Computed values

## orthorhombic CuPtLa$_{2}$Ge$_{4}$ (space group Amm2)
PET-MAD-S 1.6 (machine-learned potential) results
mean atomic volume: 20.6 Å^3/atom

## SiS (space group Cmc21)
HSE06+D3 results
mean atomic volume: 22.8 Å^3/atom

## trigonal CaBa$_{8}$Se$_{3}$Te$_{6}$ (space group P31m)
r2SCAN meta-GGA results
mean atomic volume: 40.2 Å^3/atom

## orthorhombic Zn$_{2}$Ti$_{2}$InSc$_{3}$N$_{2}$ (space group Fmmm)
PET-OMat-S (machine-learned potential) results
mean atomic volume: 16.4 Å^3/atom